GGA-PBEsol run on orthorhombic Zr3GeO8 (space group Cmmm, no. 65) finished: formation enthalpy = -3.0 eV atom⁻¹
GGA-PBE run on monoclinic Ti3Mo3Si5 (space group Cm, no. 8) finished: formation enthalpy = -0.3 eV atom⁻¹